First-principles data

crystal & space group & functional & remark & formation energy referenced to the R3 phases of HfV$_2$MoO$_6$ and HfNb$_2$MoO$_6$ [meV atom⁻¹] \\
\hline
HfNbVMoO$_6$ & R3 & SCAN+rVV10 & doubtful: it includes the strain energy of another functional's geometry & 0.392 \\